At the HISS level, Si dangling bond (two Si and one O back bonds) near the interface of HfO2 on Si(001) with a SiO2 interlayer (0.6 Å into the Si from interface 1, the upper (001) face of Si against SiO2, total charge 0, reaction: Si• + HF → Si-F + H) (remark: one path at one site in one model; the released atom ends up bonded, not free; not checked against measurements) shows a ΔETS vs. DB⁰ + HF(g) of 1.13 eV, a final-state energy relative to the isolated neutral dangling bond and gas-phase HF of -0.74 eV and a ΔE_rxn (separated reactants → separated products) of -0.14 eV. According to HISS, a Si dangling bond (backed by three Si, a centre of the Pb family) near the interface of SiO2 layer on Si(110) (0.7 Å into the Si from interface 2, total charge 0, reaction: Si• + HF → Si-F + H) (remark: one path at one site in one model; the released atom ends up bonded, not free; an end point may not be fully relaxed; more than one step, with one saddle converged; not checked against measurements) has a ΔETS vs. DB⁰ + HF(g) of 1.32 eV.